Crystal  Space group  Functional  Calculated VBM–CBM gap [eV]
Cs2KYAs2  Ibam  HSE06  1.8